Calculated properties

[r2SCAN meta-GGA] GaAs (F-43m) with Ca on 3.12% of the Ga sites (6.9×10²⁰ cm⁻³), periodic array of neutral dopants, at the undoped r2SCAN lattice, no spin-orbit coupling (remark: the same calculation in HSE06 missed its lab check; the mass is rough, as the band is strongly mixed): optical effective mass of holes m*_opt = 0.561 mₑ, unscreened Drude plasma energy = 1.30 eV